{"formula": "interstitial Zn atom in sp²-bonded a-BN", "case": "mean over cells' lowest sites", "xc": "PBEsol on r2SCAN geometries", "remark": "not checked against measurements; the glass is a bond-switching model", "(2+/0) transition level above the valence band [eV]": 0.14}
{"formula": "wurtzite CdSe", "sg": "P63mc", "case": "Sb on Cd's site", "xc": "HSE06 + a hydrogenic model with r2SCAN's band mass", "remark": "spin-orbit coupling matters here, and is left out", "(+/0) donor level above the valence band [eV]": 1.57, "(+/0) donor level below the conduction band [eV]": 0.02}
{"formula": "W-substitutional Pd in freestanding ML 2H-WSe2", "xc": "DFT-HSE06", "remark": "such values missed their lab check", "(-/2-) double acceptor level above the valence band [eV]": 2.29, "(-/2-) double acceptor level below the conduction band [eV]": -0.21, "(-1/-2) charge transition level relative to the vacuum level [eV]": -3.19}
{"formula": "wurtzite AlN", "sg": "P63mc", "case": "Y on Al's site next to interstitial H, in its lowest form at each charge", "xc": "DD-r2SCAN", "remark": "not checked against measurements", "(+/-) transition level above the valence band [eV]": 3.89, "pressure derivative of the (+1/-1) level position above the valence-band maximum [meV/GPa]": 7, "pressure coefficient of the depth of the (+1/-1) charge transition level below the conduction band edge [meV/GPa]": 37}
{"formula": "zinc-blende SiGe", "sg": "No. 216", "case": "Ir substituting for Si, an ordered alloy, in its lowest form at each charge", "xc": "DD-r2SCAN", "remark": "not checked against measurements", "(+/0) donor level above the valence band [eV]": 0.53, "pressure derivative of the (+1/0) level position above the valence-band maximum [meV/GPa]": 0, "pressure coefficient of the depth of the (+1/0) charge transition level below the conduction band edge [meV/GPa]": -16}
{"formula": "hexagonal gallium nitride", "case": "Sb substituting for Ga", "xc": "G₀W₀@r2SCAN + r2SCAN relaxation energies", "remark": "the host's gap may be too narrow; not converged with the cell's size; not checked against measurements", "(2+/+) double donor level above the valence band [eV]": 2.68, "(+/0) donor level above the valence band [eV]": 2.81}
{"formula": "β-silicon nitride", "case": "Bi substituting for Si, net spin 0 μB at charge -1 and 1 μB at charge -2", "xc": "HISS", "remark": "it has rearranged away from the named sites; this method missed its lab check", "(-/2-) double acceptor level above the valence band [eV]": 5.47, "(-/2-) double acceptor level below the conduction band [eV]": 1.15}
{"formula": "diamond cubic silicon", "sg": "No. 227", "case": "Cl at a substitutional site", "xc": "DFT-HSE06", "(+/0) donor level above the valence band [eV]": 0.80, "(+/0) donor level below the conduction band [eV]": 0.34}
{"formula": "ferroelectric orthorhombic hafnium oxide", "case": "W interstitial", "xc": "G₀W₀@r2SCAN + r2SCAN relaxation energies", "remark": "a lower state may be missing; spin-orbit coupling matters here, and is left out; less sure for a partly filled d or f shell; the host's gap may be too narrow; not converged with the cell's size; not checked against measurements", "(2+/+) double donor level above the valence band [eV]": 3.82, "(+/0) donor level above the valence band [eV]": 4.40}
{"formula": "3C-silicon carbide", "sg": "No. 216", "case": "Cu substituting for Si", "xc": "DFT-HSE06", "remark": "less sure for a partly filled d or f shell; this method missed its lab check", "(+/0) donor level above the valence band [eV]": 0.19, "(+/0) donor level below the conduction band [eV]": 2.04, "(0/-) acceptor level above the valence band [eV]": 1.37, "(0/-) acceptor level below the conduction band [eV]": 0.85}
{"formula": "low quartz (silica)", "case": "Au substituting for Si, net spin 2 μB at charge +1 and 1 μB at charge 0", "xc": "DFT-HSE06", "(+/0) donor level above the valence band [eV]": 0.81, "(+/0) donor level below the conduction band [eV]": 7.01}
{"formula": "cubic indium arsenide", "sg": "No. 216", "case": "Bi substituting for In", "xc": "r2SCAN+rVV10 with HSE06 band edges", "remark": "spin-orbit coupling matters here, and is left out; a charge may not be stable; a lower state may be missing; this method missed its lab check", "(2+/+) double donor level above the valence band [eV]": 0.06, "(2+/+) double donor level below the conduction band [eV]": 0.37}